Calculated properties

GFN1-xTB (tight binding) run on ordered Sn0.25Si0.75 [P-6m2, hexagonal], +1% uniaxial strain along [0001], other dimensions held finished: energy relative to the unstrained cell = 1.138 meV/atom, uniaxial stress, positive in tension = 1.425 GPa
PET-OMAD-S (machine-learned potential) run on GaAl2P2As [P3m1], +1% uniaxial strain along [11-20] finished: energy relative to the unstrained cell = 0.672 meV/atom, uniaxial stress, positive in tension = 1.041 GPa
r2SCAN+rVV10 run on GeZr2S3Se3 [P3m1], +0.75% biaxial strain in the (10-10) plane finished: energy relative to the unstrained cell = 0.654 meV/atom, mean in-plane stress, positive in tension = 0.594 GPa
PBEsol run on InGa4AlSb6 [P3m1], -1.5% uniaxial strain along [11-20] finished: energy relative to the unstrained cell = 1.362 meV/atom, uniaxial stress, positive in tension = -1.070 GPa
SevenNet-0+D3(BJ) (machine-learned potential) run on ZnSnSb2 [I-42d], +1.5% biaxial strain in the (110) plane finished: energy relative to the unstrained cell = 1.806 meV/atom, mean in-plane stress, positive in tension = 0.612 GPa
r2SCAN run on Zn2GeSiN4 [I-4, tetragonal], -3% biaxial strain in the (001) plane, other dimensions held finished: energy relative to the unstrained cell = 29.59 meV/atom, mean in-plane stress, positive in tension = -15.35 GPa
HSE06 run on NiRu3Mo2 [P-6m2, hexagonal], +6.75% shear strain between [11-20] and [1-100] (remark: doubtful) finished: energy relative to the unstrained cell = 22.87 meV/atom, shear stress = 7.479 GPa
r2SCAN+rVV10 run on Na2LaO6I [R-3], +1% biaxial strain in the (11-20) plane finished: energy relative to the unstrained cell = 1.505 meV/atom, mean in-plane stress, positive in tension = 1.732 GPa
PET-MAD-S 1.6+D3(BJ) (machine-learned potential) run on ordered Sc0.5Al0.5N [P4/mmm, tetragonal], +3.6% biaxial strain in the (001) plane, other dimensions held finished: energy relative to the unstrained cell = 38.49 meV/atom, mean in-plane stress, positive in tension = 15.75 GPa
PET-MAD-S 1.6 (machine-learned potential) run on AgPdSc [Cmcm, orthorhombic], +3% shear strain between [010] and [100] finished: energy relative to the unstrained cell = 2.754 meV/atom, shear stress = 1.643 GPa
PET-OMat-S (machine-learned potential) run on AlGa2ScN4 [P3m1, trigonal], -4.5% biaxial strain in the (0001) plane finished: energy relative to the unstrained cell = 58.62 meV/atom, mean in-plane stress, positive in tension = -18.23 GPa
SevenNet-0 (machine-learned potential) run on GaRh2BaAs [I4mm, tetragonal], +1% biaxial strain in the (100) plane, other dimensions held finished: energy relative to the unstrained cell = 1.514 meV/atom, mean in-plane stress, positive in tension = 1.093 GPa
r2SCAN+rVV10 run on FrCs4HBr4 [I4/m], -1.5% uniaxial strain along [100] finished: energy relative to the unstrained cell = 0.541 meV/atom, uniaxial stress, positive in tension = -0.225 GPa
PET-OMat-S (machine-learned potential) run on rock-salt BaO [Fm-3m], +0.5% biaxial strain in the (001) plane finished: energy relative to the unstrained cell = 0.436 meV/atom, mean in-plane stress, positive in tension = 0.622 GPa
r2SCAN run on Sr4Sb2O [I4mm], -1% uniaxial strain along [001] finished: energy relative to the unstrained cell = 0.429 meV/atom, uniaxial stress, positive in tension = -0.492 GPa
SevenNet-l3i5+D3(BJ) (machine-learned potential) run on Zn2K3RbAs2H2 [Pm, monoclinic], -3.6% uniaxial strain along [001], other dimensions held finished: energy relative to the unstrained cell = 1.395 meV/atom, uniaxial stress, positive in tension = -0.549 GPa
SCAN run on Rb2Ga2SiGe [P-6m2], +2% biaxial strain in the (0001) plane finished: energy relative to the unstrained cell = 8.568 meV/atom, mean in-plane stress, positive in tension = 2.290 GPa
PBEsol run on ordered Mg0.75Zn0.25O [P-6m2, hexagonal], +2% uniaxial strain along [11-20] finished: energy relative to the unstrained cell = 1.205 meV/atom, uniaxial stress, positive in tension = 1.779 GPa
LDA run on GaAlS2Se [Cm], +0.5% biaxial strain in the (100) plane finished: energy relative to the unstrained cell = 0.335 meV/atom, mean in-plane stress, positive in tension = 0.490 GPa
r2SCAN run on Sn3HgPb2Se6 [C2/m, monoclinic], -2% uniaxial strain along [010] finished: energy relative to the unstrained cell = 1.866 meV/atom, uniaxial stress, positive in tension = -0.958 GPa
SevenNet-0 (machine-learned potential) run on RuLaBa2O6 [R-3, rhombohedral], +1.5% biaxial strain in the (0001) plane, other dimensions held (remark: not the ground state) finished: energy relative to the unstrained cell = 5.778 meV/atom, mean in-plane stress, positive in tension = 3.690 GPa
LDA run on HgCd4SeTe4 [R3m], +0.75% biaxial strain in the (0001) plane finished: energy relative to the unstrained cell = 0.893 meV/atom, mean in-plane stress, positive in tension = 0.587 GPa
PBEsol run on CdPb5S5Se [P3m1, trigonal], -1% uniaxial strain along [0001] finished: energy relative to the unstrained cell = 0.414 meV/atom, uniaxial stress, positive in tension = -0.526 GPa
PET-OMat-S (machine-learned potential) run on GaInSc2N4 [Amm2, orthorhombic], -3.6% uniaxial strain along [100] finished: energy relative to the unstrained cell = 10.15 meV/atom, uniaxial stress, positive in tension = -6.521 GPa
r2SCAN run on zinc-blende Si0.5Ge0.5 [F-43m, cubic], +2.4% biaxial strain in the (110) plane, other dimensions held finished: energy relative to the unstrained cell = 15.22 meV/atom, mean in-plane stress, positive in tension = 4.647 GPa
vdW-DF2 run on chalcopyrite ZnGeP2 [I-42d], +1% biaxial strain in the (110) plane finished: energy relative to the unstrained cell = 1.785 meV/atom, mean in-plane stress, positive in tension = 1.321 GPa
r2SCAN run on Ti3Pb2O8 [C2/m, monoclinic], +0.5% biaxial strain in the (010) plane finished: energy relative to the unstrained cell = 0.290 meV/atom, mean in-plane stress, positive in tension = 0.701 GPa
PET-OMat-S (machine-learned potential) run on Ga3P2As [I-4m2], -3% biaxial strain in the (001) plane finished: energy relative to the unstrained cell = 15.75 meV/atom, mean in-plane stress, positive in tension = -3.998 GPa
r2SCAN run on Hf2CN4 [P-3m1, trigonal], -2% uniaxial strain along [0001] finished: energy relative to the unstrained cell = 4.561 meV/atom, uniaxial stress, positive in tension = -5.766 GPa
LDA run on In2AlBAs4 [Amm2], +2.25% biaxial strain in the (001) plane finished: energy relative to the unstrained cell = 6.788 meV/atom, mean in-plane stress, positive in tension = 2.146 GPa
PET-OMat-S (machine-learned potential) run on Zn2Cd2MgS5 [Imm2, orthorhombic], -1% biaxial strain in the (001) plane finished: energy relative to the unstrained cell = 0.915 meV/atom, mean in-plane stress, positive in tension = -0.639 GPa
AM05 run on RbBrF2 [P63/mmc, hexagonal], +2% biaxial strain in the (0001) plane, other dimensions held finished: energy relative to the unstrained cell = 2.018 meV/atom, mean in-plane stress, positive in tension = 0.527 GPa